Simulation summary

bare (0001) face of ruthenium, reaction Ir(MeCp)(chd) → Ir(MeCp)* + chd* (Ir(MeCp)(chd) = (1,3-cyclohexadiene)(methylcyclopentadienyl)iridium), 10 Pa gas pressure, 1.01 nm² cell by transition-state theory on optB88-vdW//r2SCAN+rVV10 (remark: r2SCAN+rVV10 missed its lab check on sticking probabilities; crowded by its periodic images; the adsorbed molecule has a nearly broken bond; the saddle covers only part of the step; with estimated vibrations) → log10 of the rate constant from the adsorbed state in s⁻¹ at 250 °C 3.1
HfO2 (amorphous, bare surface), tetrakis(dimethylamido)hafnium adsorbed on a full inhibitor layer of aniline (bound by aniline → C6H6N* + H*; 1.7 per nm²), less one molecule per cell,, 10 Pa gas pressure, 1.19 nm² cell by transition-state theory on optB88-vdW//r2SCAN+rVV10 (remark: not checked against measurements; one patch of a glass that a learned potential made; the reference layer relaxed to a lower form; with estimated vibrations) → log10 of the equilibrium fractional coverage by the intact molecule at 250 °C, ignoring reactions 0.0
bare (110) face of tungsten, reaction ZrCp(NMe2)3 → C11H22N3Zr* + H* (by C-H scission; ZrCp(NMe2)3 = (cyclopentadienyl)tris(dimethylamido)zirconium) at a full inhibitor layer of (dimethylamino)trimethylsilane (bound by SiMe3(NMe2) → SiC5H14N* + ½ H2; 2.0 per nm²), 10 Pa gas pressure, 1.48 nm² cell by transition-state theory on r2SCAN+rVV10 (remark: not checked against measurements; with estimated vibrations) → Arrhenius activation energy of the surface reaction starting from the adsorbed state at 250 °C 1.29 eV, log10 of the pre-exponential factor for the reaction from the adsorbed state in s⁻¹ at 250 °C 8.0, log10 of the rate constant from the adsorbed state in s⁻¹ at 250 °C -4.4, base-10 logarithm of the reactive sticking coefficient, 250 °C -17.1
methylated a-SiO2 (SiOCH model) with 2.8 Si-CH3 and 1.4 OH per nm², reaction [C7H17NO2Si]H* + Ru(EtCp)2 → [C7H17NO2Si]Ru(EtCp)* + EtCpH (Ru(EtCp)2 = bis(ethylcyclopentadienyl)ruthenium) at a full inhibitor layer of (3-aminopropyl)triethoxysilane (bound by APTES + H* → SiC7H18NO2* + C2H6O; 0.7 per nm²), 10 Pa gas pressure, 1.45 nm² cell by transition-state theory on rev-vdW-DF2//r2SCAN+rVV10 (remark: not checked against measurements; one patch of a glass that a learned potential made; the separated products may be too high; the slab may have a lower form; with estimated vibrations) → Ea for desorption of the gaseous product (Arrhenius, 250 °C) 0.88 eV, log10 of the rate coefficient for desorption of the gaseous product in s⁻¹ at 250 °C 10.7
pristine TiN(100), reaction MoCl5 → MoCl4* + Cl* at a full inhibitor layer of 1,3-diisopropylimidazol-2-ylidene (bound by IiPr → C9H15N2* + ½ H2; 1.7 per nm²), 10 Pa gas pressure, 1.78 nm² cell by transition-state theory on rev-vdW-DF2//r2SCAN+rVV10 (remark: not checked against measurements; its electronic state is in doubt; no saddle was found; the products lie above the transition state; with estimated vibrations) → log10 of the site-normalised forward rate (s⁻¹) at 400 °C, reverse step neglected 4.1
disordered RuO2 layer on Ru(0001), with 3.8 OH per nm² (a model of ruthenium's native oxide), carrying the product of O-H* + MoO2Br2 → O-MoO2Br* + HBr, reaction MoO2Br* + H2 → MoHOBr(OH)*, 1.57 nm² cell, gas at 10 Pa by transition-state theory on rev-vdW-DF2//r2SCAN+rVV10 (remark: not checked against measurements; its electronic state is in doubt; one patch of a glass that a learned potential made; the product can fall back, so it assumes a further step that takes 1 s; with estimated vibrations) → log10 of the net rate per site in s⁻¹ at 150 °C, ignoring competing reactions -15.9, log10 of the net rate per site in s⁻¹ at 250 °C, ignoring competing reactions -15.1, log10 of the net rate per site in s⁻¹ at 350 °C, ignoring competing reactions -14.6, log10 of the net rate per site in s⁻¹ at 450 °C, ignoring competing reactions -14.2
β-Si3N4(0001) with 6.0 Cl and 6.0 NH per nm², reaction Cl* + RuO4 → RuO4Cl* (bound by one of its O in the place of that Cl), 1.50 nm² cell by optB88-vdW//r2SCAN+rVV10 (remark: not checked against measurements) → reaction energy from the separated reactants to the adsorbed products 0.05 eV
bare Cu(111), reaction Ru(PhEt)(Et-chd) → Ru(PhEt)* + Et-chd* (Ru(PhEt)(Et-chd) = (1-ethyl-1,4-cyclohexadiene)(ethylbenzene)ruthenium) at a full inhibitor layer of acetic acid (bound by AcOH → C2H3O2* + ½ H2; 6.7 per nm²), 1.48 nm² cell by rev-vdW-DF2//r2SCAN+rVV10 (remark: not checked against measurements; a surface atom is drawn up, over an unknown barrier; from a constrained structure, not a true saddle) → ΔE‡ relative to the separated reactants 2.28 eV, activation barrier from the adsorbed state 2.78 eV, TS energy on the inhibited surface relative to that on the uninhibited surface, each at its best site 2.07 eV